Calculated properties

[Cu(C3H4N2)(H2O)3]⁺ cation in water, roughly seesaw, singlet, ligand bound by 1 ring N, protonated at ring N; ligand, in any protonation state: pyrazole by ωB97M-V/SMD//B3LYP-D4 with no outer waters => HOMO energy -8.562 eV, LUMO energy (may be a diffuse state) 0.515 eV, continuum solvation energy -252.0 kJ/mol, dipole moment (about the center of mass) 6.27 D
[Hf(C2H4NO2)(OH)3(H2O)2] (solvent: water), distorted pentagonal bipyramidal, singlet, ligand bound by 1 O on N and 1 carbonyl O, protonated at amide N; ligand, in any protonation state: acetohydroxamate by ωB97M-V/SMD//B3LYP-D4 with no outer waters => HOMO energy -8.944 eV, LUMO energy (may be a diffuse state) 0.669 eV, continuum solvation energy -186.2 kJ/mol, dipole moment 15.56 D
[Cu(C6H4N3)(H2O)4]⁺ cation in water, square pyramidal, doublet, ligand bound by 1 ring N; ligand, in any protonation state: benzotriazole by ωB97M-V/SMD//B3LYP-D4 with no outer waters => HOMO energy -8.672 eV, LUMO energy (may be a diffuse state) -0.943 eV, continuum solvation energy -330.1 kJ/mol, dipole moment (about the center of mass) 16.52 D
[Fe(C2H2O2S)(H2O)4]⁺ cation in water, octahedral, sextet, ligand bound by 1 carboxyl O and 1 thiol S; ligand, in any protonation state: thioglycolate by ωB97M-V/SMD//B3LYP-D4 with no outer waters (remark: a ligand is largely a radical, so the oxidation state is only formal) => HOMO energy -9.146 eV, LUMO energy (may be a diffuse state) -1.922 eV, continuum solvation energy -406.5 kJ/mol, dipole moment (about the center of mass) 18.62 D
[MoO2(C2H3O2)(OH)(H2O)2] (solvent: water), distorted octahedral, singlet, ligand bound by 1 carboxyl O; ligand, in any protonation state: acetate by ωB97M-V/SMD//B3LYP-D4 with no outer waters => HOMO energy -10.746 eV, LUMO energy (may be a diffuse state) -0.077 eV, continuum solvation energy -130.2 kJ/mol, dipole moment 10.59 D
[Ni(NH2O)(H2O)5]⁺ cation in water, octahedral, triplet, ligand bound by 1 amine N; ligand, in any protonation state: hydroxylamine by ωB97M-V/SMD//B3LYP-D4 with no outer waters => HOMO energy -8.746 eV, LUMO energy (may be a diffuse state) 0.554 eV, continuum solvation energy -344.7 kJ/mol, dipole moment (about the center of mass) 8.42 D
[Mg(OH)(H2O)5]⁺ cation in water, singlet octahedral complex by ωB97M-V/SMD//B3LYP-D4 with no outer waters => HOMO energy -9.908 eV, LUMO energy (may be a diffuse state) 0.461 eV, continuum solvation energy -359.2 kJ/mol, dipole moment (about the center of mass) 7.98 D
aqueous-phase [Co(NH3)4(OH)(H2O)]2+, singlet octahedral complex by ωB97M-V/SMD//B3LYP-D4 with no outer waters => HOMO energy -10.199 eV, LUMO energy (may be a diffuse state) 0.321 eV, continuum solvation energy -917.2 kJ/mol, dipole moment (about the center of mass) 9.18 D
[MoO3Cl]⁻(aq), singlet tetrahedral complex by ωB97M-V/SMD//B3LYP-D4 with no outer waters => HOMO energy -10.672 eV, LUMO energy (may be a diffuse state) 0.562 eV, continuum solvation energy -235.4 kJ/mol, dipole moment (about the center of mass) 2.92 D
WO(O2)2(OH)2²⁻ (aq), distorted pentagonal bipyramidal, singlet, ligand bound by 4 O; ligand, in any protonation state: peroxide by ωB97M-V/SMD//B3LYP-D4 with no outer waters => HOMO energy -9.107 eV, LUMO energy (may be a diffuse state) 1.043 eV, continuum solvation energy -883.2 kJ/mol, dipole moment (about the center of mass) 2.43 D
[Co(CH2N5)2(H2O)4] (solvent: water), octahedral, quartet, ligand bound by 2 ring N; ligand, in any protonation state: 5-aminotetrazolate by ωB97M-V/SMD//B3LYP-D4 with no outer waters => HOMO energy -8.862 eV, LUMO energy (may be a diffuse state) 0.679 eV, continuum solvation energy -180.5 kJ/mol, dipole moment 8.63 D
aqueous [PtCl3(OH)3]²⁻, octahedral, singlet by ωB97M-V/SMD//B3LYP-D4 with no outer waters => HOMO energy -9.406 eV, LUMO energy (may be a diffuse state) 0.199 eV, continuum solvation energy -782.0 kJ/mol, dipole moment (about the center of mass) 3.44 D
[SnCl(H2O)3]⁺ cation in water, seesaw-shaped, spin multiplicity 1 by ωB97M-V/SMD//B3LYP-D4 with no outer waters => HOMO energy -9.867 eV, LUMO energy (may be a diffuse state) 0.505 eV, continuum solvation energy -350.1 kJ/mol, dipole moment (about the center of mass) 10.74 D
[Zn(C5H8NO2)(H2O)4]⁺ cation in water, octahedral, singlet, ligand bound by 1 amine N and 1 carboxyl O; ligand, in any protonation state: L-prolinate by ωB97M-V/SMD//B3LYP-D4 with no outer waters => HOMO energy -9.772 eV, LUMO energy (may be a diffuse state) 0.378 eV, continuum solvation energy -431.9 kJ/mol, dipole moment (about the center of mass) 21.65 D
[Zr(OH)4(H2O)2] (solvent: water), distorted octahedral coordination, spin singlet by ωB97M-V/SMD//B3LYP-D4 with no outer waters => HOMO energy -10.620 eV, LUMO energy (may be a diffuse state) 0.563 eV, continuum solvation energy -176.8 kJ/mol, dipole moment 12.21 D
[RuF(OH)2(H2O)3] (solvent: water), octahedral, S = 1/2 by ωB97M-V/SMD//B3LYP-D4 with no outer waters => HOMO energy -8.524 eV, LUMO energy (may be a diffuse state) 0.446 eV, continuum solvation energy -200.3 kJ/mol, dipole moment 5.38 D
[MoF6]3- in aqueous media, oct., spin mult. 4 by ωB97M-V/SMD//B3LYP-D4 with no outer waters => HOMO energy -6.415 eV, LUMO energy (may be a diffuse state) 1.127 eV, continuum solvation energy -1860.3 kJ/mol, dipole moment (about the center of mass) 0.00 D
C2H3O2S⁻ in aqueous solution, singlet, protonated at thiol S; ligand, in any protonation state: thioglycolate by ωB97M-V/SMD//B3LYP-D4 with no outer waters => HOMO energy -8.897 eV, LUMO energy (may be a diffuse state) 0.992 eV, continuum solvation energy -280.7 kJ/mol, dipole moment (about the center of mass) 8.88 D
Al(C10H12N2O8)(OH)²⁻ (aq), octahedral, singlet, ligand bound by 2 amine N and 3 carboxyl O; ligand, in any protonation state: ethylenediaminetetraacetate by ωB97M-V/SMD//B3LYP-D4 with no outer waters => HOMO energy -9.279 eV, LUMO energy (may be a diffuse state) 0.829 eV, continuum solvation energy -760.4 kJ/mol, dipole moment (about the center of mass) 15.12 D
aqueous [MoCl(OH)2(H2O)3], octahedral, quartet by ωB97M-V/SMD//B3LYP-D4 with no outer waters => HOMO energy -7.550 eV, LUMO energy (may be a diffuse state) 0.486 eV, continuum solvation energy -269.9 kJ/mol, dipole moment 20.46 D
[Cu(H2PO4)2(H2O)4] (solvent: water), octahedral, doublet, ligand bound by 2 phosphoryl O, protonated at phosphoryl O ×4; ligand, in any protonation state: phosphate by ωB97M-V/SMD//B3LYP-D4 with no outer waters => HOMO energy -10.655 eV, LUMO energy (may be a diffuse state) -0.673 eV, continuum solvation energy -169.5 kJ/mol, dipole moment 11.18 D
aqueous C5H7O2⁻, singlet; ligand, in any protonation state: acetylacetonate by ωB97M-V/SMD//B3LYP-D4 with no outer waters => HOMO energy -7.917 eV, LUMO energy (may be a diffuse state) 1.159 eV, continuum solvation energy -252.1 kJ/mol, dipole moment (about the center of mass) 3.38 D
[Hf(HPO4)(H2PO4)(OH)(H2O)3] (solvent: water), pentagonal bipyramidal, singlet, ligand bound by 3 phosphoryl O, protonated at phosphoryl O ×3; ligand, in any protonation state: phosphate by ωB97M-V/SMD//B3LYP-D4 with no outer waters => HOMO energy -10.490 eV, LUMO energy (may be a diffuse state) 0.491 eV, continuum solvation energy -379.1 kJ/mol, dipole moment 31.47 D
aqueous [WOF5]⁻, octahedral, singlet by ωB97M-V/SMD//B3LYP-D4 with no outer waters => HOMO energy -12.393 eV, LUMO energy (may be a diffuse state) -0.762 eV, continuum solvation energy -200.2 kJ/mol, dipole moment (about the center of mass) 1.68 D